1. Co1 Pt3 [Pmmm]: DFT-r2SCAN Pt–Pt nearest-neighbor distance 2.64 Å, dNN(Co–Pt) 2.70 Å